Calculated properties

| crystal | system | theory | remark | ¹³C isotropic hyperfine parameter a_iso [MHz] | ¹³C anisotropic hyperfine parameter b (A∥ = a + 2b) [MHz] | spin density integrated over the atom's Voronoi cell [electrons] |
|---|---|---|---|---|---|---|
| 4H-SiC | N–Si defect pair (N_C–Si_C), 4H polytype, charge 0, spin 1/2, on the hexagonal site of C and the quasi-cubic site of C, about Cs symmetry, nucleus: C with 4 Si at 1.88 to 1.89 Å, 5.26 Å from the atom with the most spin | DD-PBE0 on HSE06 geometries | this charge is never the stable one | 19.2 | 0.15 | 0.004 |